First-principles data

According to hybrid DFT (HSE06), P at the W position (PW) in tungstenite (WS2) in No. 194 has a P–S nearest-neighbour bond length for charge 0 of 2.24 Å, a P dopant offset from the lattice site at q = 0 of 0.58 Å, a P–S nearest-neighbour bond length for charge -1 of 2.25 Å and a P dopant offset from the lattice site at q = -1 of 0.58 Å.
At the ωB97M-V/C-PCM//B3LYP-D4 level, Si–O bond cleavage in SiF3-OSiH3 (a cluster model of SiO2) by HF in aqueous solution (3 added explicit waters, c(etchant) = 1 mol/L, along the associative path) (remark: this method missed its lab check) shows a G_rel of the reactant complex (RC) at 25 °C, with the infinitely separated reactants set to zero of 29.6 kJ mol⁻¹, a Gibbs free energy of the first transition state (Si-F bond formation and 2 H transfers) relative to the separated reactants at 25 °C of 44.2 kJ mol⁻¹, a G_rel of the 1st intermediate (adduct, T = 25 °C, referenced to separated reactants) of 14.0 kJ mol⁻¹, a free energy of the second transition state (Si–O bond formation and hydrogen transfer) with respect to the isolated reactants at 25 °C of 33.6 kJ mol⁻¹, a free energy of intermediate 2 (an adduct) with respect to the isolated reactants at 25 °C of 25.5 kJ mol⁻¹ and a free energy of adduct intermediate IM3 with respect to the isolated reactants at 25 °C of 8.4 kJ mol⁻¹.
According to rev-vdW-DF2, cyclo[CH(O)CHCHCHCH]* → cyclo[CCH(O)CHCHCH]* + H* on Ru(10-15) has a C-H bond length in the transition state (breaking bond) of 1.55 Å, a ν_imag of the transition state (magnitude, slab frozen) of 933 cm⁻¹, a net Bader charge of the adsorbate at the transition state of -1.08 e and an E_ZPE(TS) − E_ZPE(IS) of -0.19 eV.
At the scalar-relativistic r²SCAN level, the isolated neutral He–Ar diatomic system (lowest state found, referenced to the free atoms) (remark: this method missed its lab check on noble gases' repulsion below 80 eV) shows a potential energy of interaction with the atoms 2 Å apart of 0.642 eV, a potential energy of interaction with the atoms 2.2 Å apart of 0.299 eV, a potential energy of interaction with the atoms 2.4 Å apart of 0.137 eV, a potential energy of interaction with the atoms 2.6 Å apart of 0.062 eV and a potential energy of interaction with the atoms 2.8 Å apart of 0.028 eV.
At the DFT (r2SCAN) level, the recoil ejection of F from the surface of slab of Si0.5Ge0.5(100)-(2×1) with each dimer atom capped by a single H and HF subsequently added at an areal density of 4.9 nm⁻² (F knocked outward at 0° to the surface normal, no atom higher, 1 F-Si bond to the substrate, 1.22 nm² supercell at 0 K) shows a pre-kick F-Si surface-attachment bond length of 1.58 Å and an initial Bader charge of the F recoil atom of -0.84 e.
At the DFT (r2SCAN) level, Si on the Hf site next to F at the O position (SiHf–FO) in HfSiO4 in No. 141 (charge -1, C1 symmetry, local vibrational mode: the only one, mainly a stretch of Si-F, in a phonon gap) (remark: its lab check passed, but had no case like this) shows a harmonic frequency shift on substituting ³⁰Si for ²⁸Si at a neighboring site 1.61 Å from the defect F atom of -9.9 cm⁻¹.
At the DFT (r2SCAN) level, an In atom (neighbours O at 2.10, 2.11, 2.11, 2.12 and 2.20 Å; nearest metal Zn at 3.00 Å; 5.31 Å from the defect) at an O vacancy holding one H (charge 0; as H on metal; the missing O was bonded to 3 Zn; nearest metals Zn at 1.6 Å, Zn at 1.7 Å, Zn at 2.8 Å, Zn at 3.1 Å and In at 3.2 Å) in amorphous indium zinc oxide with an atomic In:Zn ratio of 1:2 (remark: a learned potential made the glass; this form is never the stable one in HSE06) shows a N_s↑ − N_s↓ in the atom's PAW sphere of 0.001 electrons, a p-orbital spin population in the atom's PAW sphere of 0.000 electrons and an on-site d spin population (PAW sphere) of 0.000 electrons.
At the r²SCAN+rVV10 level, one Mo atom on free-standing monolayer 1H-MoSe2 with a vacancy of one Mo and three of its Se neighbours (cut from the upper face) (adsorption geometry, approach from the underside) shows an electrons lost by Mo according to Bader charge analysis of 0.71 e, a local magnetic moment on the Mo atom from Hirshfeld partitioning of 0.66 Bohr magnetons, a total spin moment of the cell of 0 Bohr magnetons, a nearest-neighbor Mo–Se distance of 2.46 Å and a minimum Mo-Mo interatomic separation of 2.97 Å.
According to LAK on r²SCAN geometries, an O atom (bonded to 2 In and 1 Ga at 1.86 to 2.22 Å) in amorphous In-Ga-Zn oxide (In:Ga:Zn = 3:1:2) (defect-free, quenched sample 2) (remark: such values missed their lab check; a learned potential made the glass) has a C_Q (e²qQ/h) of ¹⁷O of 4.05 MHz.
At the hybrid DFT (HSE06) level, a C vacancy next to As at the Si position (VC–AsSi) in 4H-SiC (hh configuration (C at an h site, Si at an h site), magnetic moment 1 μB in charge state +2 and 0 μB in charge state +1) shows a mass-weighted displacement ΔQ between charge states +2 and +1 of 1.44 amu^½ Å and a max. atomic displacement, +2/+1 of 0.14 Å.
According to LAK on r²SCAN geometries, a Ga atom (bonded to 4 O; 3.69 Å from the defect) at an O vacancy (charge 0; the missing O was bonded to 2 In and 1 Ga; nearest metals In at 1.6 Å, Ga at 1.9 Å, In at 2.0 Å, Ga at 3.2 Å and Ga at 3.2 Å) in amorphous In-Ga-Zn oxide (In:Ga:Zn = 1:3:2) (remark: such values missed their lab check; a learned potential made the glass) has a nuclear quadrupole coupling constant C_Q of ⁷¹Ga of -16.2 MHz.
At the scalar-relativistic r²SCAN level, the isolated neutral Os–Bi diatomic system (lowest-lying state found, classical elastic scattering, repulsive part of the interaction, Bi initially at rest, vs. Os lab kinetic energy) (remark: not checked against measurements) shows a nuclear stopping cross-section ε_n at an incident energy of 191 eV of 582 eV Å², a nuclear stopping cross-section ε_n at an incident energy of 573 eV of 1160 eV Å², a nuclear stopping cross-section ε_n at an incident energy of 1910 eV of 2270 eV Å² and a nuclear stopping cross-section ε_n at an incident energy of 5731 eV of 3940 eV Å².
According to scalar-relativistic CCSD(T), an isolated pair of neutral As and Ba atoms (lowest electronic state found, relative to the separate atoms) (remark: not checked against measurements) has a potential energy of interaction with the atoms 1.3 Å apart of 69.66 eV, a potential energy of interaction with the atoms 1.4 Å apart of 47.47 eV, a potential energy of interaction with the atoms 1.5 Å apart of 32.18 eV, a potential energy of interaction with the atoms 1.8 Å apart of 9.540 eV, a potential energy of interaction with the atoms 2 Å apart of 3.541 eV and a potential energy of interaction with the atoms 2.2 Å apart of 0.611 eV.
According to PBE0-D3(BJ)//ωB97X-D3(BJ), the gas-phase dissociative electron attachment e⁻ + RuMe(CO)2 → RuMe(CO)⁻ + CO (remark: not checked against measurements; a ground state's spin is unsure) has a thermochemical threshold at 0 K of 0.65 eV.
At the DFT (r2SCAN) level, an extra Mo atom in amorphous SiO2 with one OH group per six Si (defect charge +1, ensemble average over cells) (remark: not checked against measurements; the glass is a bond-switching model; a lower path may be missing; a saddle is unconfirmed) shows a migration barrier over 10 Å from the lowest-energy site of 3.35 eV.
At the DFT (r2SCAN) level, a freestanding 1.24 nm thick membrane with (111) surface orientation, made of Cu in No. 225 (slab of 6 atomic layers, ordered H adlayer (9 atoms/nm²) on the top surface) shows a perpendicular offset Δz of H above the highest-lying atom of the film of 0.85 Å and a closest contact distance from adsorbed hydrogen to any copper atom of 1.70 Å.
According to ωB97M-V//ωB97X-D3(BJ), the gas-phase dissociative ionization e⁻ + CoOCl → CoCl + O⁺ + 2 e⁻ (remark: not checked against measurements; unsure, as CCSD(T) disagrees) has a thermochemical threshold at 0 K of 17.65 eV.
According to transition-state theory on optB88-vdW//r²SCAN+rVV10, the reaction [C2H5O]* + Ru(EtCp)2 → EtCp* + [C2H5O]Ru(EtCp) (Ru(EtCp)2 = bis(ethylcyclopentadienyl)ruthenium) at a full inhibitor layer of ethanol (bound by EtOH → C2H5O* + ½ H2; 5.9 per nm²) on clean (110) facet of Mo (at a gas pressure of 10 Pa, in a 1.54 nm² simulation cell) (remark: not checked against measurements; a structure isn't fully relaxed; an inhibitor lifts off the surface, over an unknown barrier; from a constrained structure, not a true saddle; the final products' energy is unknown; with estimated vibrations) has a common logarithm of the net per-site reaction rate in s⁻¹ at 150 °C, competition from other reactions ignored of -56.4, a common logarithm of the net per-site reaction rate in s⁻¹ at 250 °C, competition from other reactions ignored of -45.9 and a common logarithm of the net per-site reaction rate in s⁻¹ at 350 °C, competition from other reactions ignored of -38.7.
At the hybrid DFT (HSE06) level, interstitial H next to interstitial H in Si2N2O in Cmc21 (charge +1, spin 1/2, about C1 symmetry, nucleus: Si with 1 O at 1.61 Å and 3 N at 1.70 to 1.82 Å, 3.35 Å from the atom with the most spin) (remark: this charge is never the stable one; the isotropic part lacks core polarization) shows an isotropic hyperfine interaction with the ²⁹Si nucleus of 2.06 MHz and a silicon-29 dipolar hyperfine coupling constant (A∥ − A_iso)/2 of -0.36 MHz.
According to r²SCAN+rVV10, the reaction SiH2Cl2(g) → SiH2Cl* + Cl* (dissociative adsorption) at the two atoms of the upper terrace's last dimer (bare Si and bare Si) on otherwise H-covered Si(001)-2×1 with rebonded SB steps (4.73 nm² cell) (remark: not checked against measurements) has an adsorption energy before reaction, E(adsorbed) − E(separated) of -0.30 eV and an E(product) − E(separated reactants) of -2.29 eV.
At the DFT (r2SCAN) level, wz-AlN with a cation-site Sc concentration of 41.7% ((0001) epitaxial film, +2% biaxial strain, alloy modeled by one Al28Sc20N48 SQS) (remark: not checked against measurements) shows a lattice parameter a of 3.373 Å and a unit-cell dimension along the c axis of 4.831 Å.
According to ωB97M-V//ωB97X-D3(BJ), NH2⁺ formation by elimination of neutral TiCl from gas-phase TiCl(NH2)⁺ (remark: not checked against measurements) has a dissociation energy D_0 of 7.96 eV.
According to B3LYP-D4/C-PCM with 12 explicit outer waters, C2H4O2 dissolved in water (singlet, protonated at carboxyl O; ligand, in any protonation state: acetate) has an average number of solute–outer water hydrogen bonds with the solute as donor of 1 and an avg. no. of H-bonds accepted from outer H₂O of 2.3.
According to r²SCAN+rVV10, polar orthorhombic (Pca21) ZrO2 with Co on 6.25% of the cation sites and compensating vacancies on 3.12% of the O sites (stress-free, one quasi-random Zr30Co2O62 cell) (remark: not checked against measurements) has a lattice parameter a of 5.251 Å, a lattice parameter b of 5.055 Å and a unit-cell dimension along the c axis of 5.103 Å.